Computed values

| Crystal | Symmetry | Theory | Area-averaged γ of the equilibrium crystal shape (ECS) [J m⁻²] | Wulff area fraction of the main facet family [%] | Flatness of the Wulff construction | Elongation of the equilibrium crystal habit | Sphericity of the Wulff shape | Energy of formation for a particle 5 nanometres in size [eV/atom] |
|---|---|---|---|---|---|---|---|---|
| CsAlTa4Te4 | Immm | r2SCAN+rVV10 | 0.30 | 59 | 1.04 | 5.26 | 0.69 | -0.529 |
| orthorhombic Hf10PdZn3Pb2 intermetallic | Amm2 | r2SCAN+rVV10 | 0.69 | 76 | 5.86 | 1 | 0.57 | -0.030 |